DFT results

Pentakis(dimethylamido)tantalum adsorbed on a full inhibitor layer of (dimethylamino)trimethylsilane (bound by SiMe3(NMe2) + H* → SiC3H9* + C2H7N; 2.8 per nm²) on a-SiO2 with a surface OH coverage of 4.1 per nm² (1.45 nm² supercell) was studied in transition-state theory on optB88-vdW//r²SCAN+rVV10 (remark: not checked against measurements; one patch of a glass that a learned potential made; the slab has a lower form; with estimated vibrations), where its 150 °C rate constant for desorption as the intact molecule, as log10(k/s⁻¹) equals 9.8, its 250 °C rate constant for desorption as the intact molecule, as log10(k/s⁻¹) equals 11.7 and its 350 °C rate constant for desorption as the intact molecule, as log10(k/s⁻¹) equals 12.9.